{"compound": "CaAu2Zn9", "space_group": "I41/amd, no. 141", "method": "DFT-r2SCAN", "worst-axis resistivity scaling figure of merit ρ0 × λ [×10⁻¹⁶ Ω m²]": 24.9}
{"compound": "La2YSb3", "space_group": "P-3m1, no. 164", "method": "r2SCAN+rVV10", "worst-axis resistivity scaling figure of merit ρ0 × λ [×10⁻¹⁶ Ω m²]": 133}
{"compound": "Y6CuAg5", "space_group": "Immm, no. 71", "method": "DFT-r2SCAN", "worst-axis resistivity scaling figure of merit ρ0 × λ [×10⁻¹⁶ Ω m²]": 14.0}
{"compound": "Hf4ZnN2", "space_group": "Cmcm, no. 63", "method": "DFT-r2SCAN", "worst-axis resistivity scaling figure of merit ρ0 × λ [×10⁻¹⁶ Ω m²]": 34.5}
{"compound": "Y6GaSe2S3", "space_group": "C2/m", "method": "DFT-r2SCAN", "worst-axis resistivity scaling figure of merit ρ0 × λ [×10⁻¹⁶ Ω m²]": 22.3}
{"compound": "Sr2Au4ZnSi3", "space_group": "P-4m2, no. 115", "method": "DFT-r2SCAN", "worst-axis resistivity scaling figure of merit ρ0 × λ [×10⁻¹⁶ Ω m²]": 18.5}
{"compound": "Sc2ZrPd4Si4", "space_group": "Immm", "method": "DFT-r2SCAN", "worst-axis resistivity scaling figure of merit ρ0 × λ [×10⁻¹⁶ Ω m²]": 25.0}
{"compound": "Ti2GaAl2", "space_group": "P4/m, no. 83", "method": "DFT-r2SCAN", "worst-axis resistivity scaling figure of merit ρ0 × λ [×10⁻¹⁶ Ω m²]": 18.3}